substitutional nitrogen impurity (N_O) in amorphous InGaZnO4 prepared by melt quenching at 3 K/ps, at an O site with original In–O bond lengths of 2.06, 2.09 and 2.10 Å
functional: HSE
remark: a learned potential made the glass; not checked against measurements, and a related check on crystals missed; a single hole may be bound too weakly; one site in one model
(0/+1) thermodynamic transition level below the conduction band edge: 1.19 eV
(-1/0) thermodynamic transition level below the conduction band edge: 0.40 eV
(0/+1) thermodynamic transition level above the valence band edge: 1.45 eV
(-1/0) thermodynamic transition level above the valence band edge: 2.24 eV